Formula; Space group; Case; Functional; Remark; Calculated VBM–CBM gap [eV]
ordered Hf0.25Ti0.75Si; Pmmm; +2% [010] uniaxial strain; GGA-PBEsol; -; 0.00
YLuO3; P3m1; +3.6% biaxial strain in the (0001) plane; GW (G0W0 from PBE); doubtful: the result may have an error that comes from the set-up or the analysis; 5.05